Simulation summary

intermetallic Ti3Rh2Cu2Al (Pmm2); MS-B86bl; reflectivity at 589 nm: 53.73 %; 589 nm refractive index: 3.170; k (589 nm): 3.164; 193 nm refractive index: 1.362; k (193 nm): 2.127
indium aluminum antimonide (In2AlSb3) (Cmcm); HLE17; reflectivity at 589 nm: 71.86 %; 589 nm refractive index: 2.836; k (589 nm): 5.060; 193 nm refractive index: 0.706; k (193 nm): 2.272
Mg2InSbO6 (R3); HSE06+BSE; reflectivity at 589 nm: 11.12 %; 589 nm refractive index: 2.001
α-PtTi, +3% [010] uniaxial strain; DFT (r2SCAN); reflectivity at 589 nm: 48.31 %; 589 nm refractive index: 3.230; k (589 nm): 2.665; 193 nm refractive index: 1.572; k (193 nm): 2.487
indium monotelluride (Fm-3m), +1% [110] uniaxial strain; DFT (r2SCAN); reflectivity at 589 nm: 44.19 %; 589 nm refractive index: 4.352; k (589 nm): 1.596; 193 nm refractive index: 1.244; k (193 nm): 1.419
Hf4Si2AsS (P-6m2); DFT (PBEsol); reflectivity at 589 nm: 46.67 %; 193 nm refractive index: 1.578; k (193 nm): 2.290
tin tungsten molybdenum telluride (Sn2WMoTe8) (P3m1); rev-vdW-DF2; reflectivity at 589 nm: 52.81 %; 589 nm refractive index: 4.038; k (589 nm): 2.974; 193 nm refractive index: 1.049; k (193 nm): 1.989
InB3NP3 (Pm), using the GaB3NP3 cell parameters; BEEF-vdW; reflectivity at 589 nm: 29.04 %; 589 nm refractive index: 3.231; k (589 nm): 0.559; 193 nm refractive index: 2.488; k (193 nm): 2.874